1. Ti2NbSn (Ama2), neutral Ti vacancy (site 1 of 2), 32-atom cell, from the pure elements: PBEsol defect formation energy 1.9 eV
2. (100)-oriented Sn2AuPdLa surface (P4/nmm), film thickness 4.6 Å: PBEsol E_surf 1.0 J/m^2
3. Sn3ZrO8 (I-42m): MS2 (remark: doubtful: it includes the strain energy of another functional's geometry) ΔH_mix relative to ZrO2 (P42/nmc) and SnO2 (P42/nmc) -6.578 meV atom⁻¹
4. Pd5Zn2Si (Pbam), (100) surface, 13.4 Å film: r2SCAN+D3(BJ) vacuum work function 4.5 eV
5. CuRbF3, (100)-oriented film, thickness ~12 Å, Cl replacing the outermost F atoms: r2SCAN vacuum work function 6.9 eV
6. Cs2NaScH6, (110) film, about 9 Å thick, with F for the outermost H: r2SCAN ionization energy 5.4 eV
7. HfTa (Pm-3m): HSE06 density of electronic states g(E) within roughly 0.4 eV on either side of the Fermi level 1.435 states/eV per atom, mixing enthalpy (reference states: Ta and Hf, both in space group Im-3m) 152.2 meV atom⁻¹
8. (100)-oriented Ni6RhW surface (I4/mmm), film thickness 9.1 Å: LDA (remark: doubtful: it includes the strain energy of another functional's geometry) E_surf 3.1 J/m^2
9. rhombohedral NbLiO3 (R3c), Ge-on-Nb substitution (Ge_{Nb}), 1-in-8 replacement: HSE06 theoretical maximum gap around the Fermi energy 3.653 eV, theoretical HOMO-LUMO gap 0.554 eV, net magnetic moment of the simulation cell (spin only) 1 μ_B, largest on-site spin moment 0.261 μ_B; vs experiment: undoped NbLiO3 (R3c): optical gap = 3.8 eV (single crystal, approximate, absorption edge at 330 nm)
10. YPt2Ge (Pnma): HISS theoretical band-gap energy 0.0 eV
11. Cu4W (Pm), neutral Cu vacancy (V_{Cu}) (next to 8 Cu and 2 W), in the copper-rich limit, using a cell of 30 atoms: r2SCAN defect formation energy 0.5 eV
12. Zn3CdS3Se (Cm): Stillinger-Weber (force field) volume per atom 22 A^3/atom
13. A15 Nb3Si (Pm-3n), Cu substituting for Nb, 1 in 24: HSE06 substitution energy 0.5 eV
14. Ni4Cu4Ru (I4/mmm): rev-vdW-DF2 density of electronic states g(E) within roughly 0.4 eV on either side of the Fermi level 1.154 states/eV per atom, spin polarisation near the Fermi level -33.74 %, largest on-site spin moment 1.257 μ_B
15. (11-20)-oriented Cd3MgSTe3 surface (R3m), film thickness 8.9 Å: r2SCAN theoretical band-gap energy 2.1 eV
16. AlB2-type TiB2 (P6/mmm), Ru-on-Ti substitution (Ru_{Ti}), 1-in-8 replacement: HSE06 substitution energy 3.8 eV
17. GaSe, As-on-Se substitution (As_{Se}) in a sheet, 1-in-18 replacement: PBE0@PBE theoretical maximum gap around the Fermi energy 1.695 eV, theoretical HOMO-LUMO gap 1.312 eV
18. Cd4SSe2Te (I-42m): PBEsol direction-averaged hole mass mh (harmonic mean) 0.168 mₑ, Voigt–Reuss–Hill shear modulus 15.54 GPa, Young's modulus E in the Hill approximation 42.33 GPa, elastic stiffness coefficient c11 63.20 GPa, elastic stiffness coefficient c12 45.04 GPa
19. (101)-oriented Mo3VTa2 surface (P4/mmm), film thickness 6.0 Å: r2SCAN density of electronic states g(E) within roughly 0.2 eV on either side of the Fermi level 1.006 states/eV per atom
20. (001)-oriented Au9Mg2 surface (C2/m), film thickness 12.4 Å: WC (remark: doubtful: it includes the strain energy of another functional's geometry) E_surf 1.5 J/m^2
21. BiAu, (001)-oriented film, thickness ~12 Å, Ag replacing the outermost Au atoms: SG4 density of electronic states g(E) within roughly 0.2 eV on either side of the Fermi level 0.451 states/eV per atom
22. KBrF4 (I4/mcm), O-on-F substitution (O_{F}), 1-in-16 replacement: HSE06 cell length a 6.244 Å, c 11.31 Å, ⟨dNN⟩ at the dopant site 1.650 Å, change in average atomic volume 0.406 %
23. (11-20)-oriented VZr2C surface (P6_3/mmc), film thickness 6.4 Å: PBEsol+DMFT maximum dynamically screened moment of a d shell in the paramagnetic state 2.231 μ_B, largest instantaneous d-shell moment m_inst 2.797 μ_B
24. wurtzite MgTe, Ir-on-Mg substitution (Ir_{Mg}), 6.25% Ir doping: r2SCAN net magnetic moment of the simulation cell (spin only) 3 μ_B, largest on-site spin moment 1.617 μ_B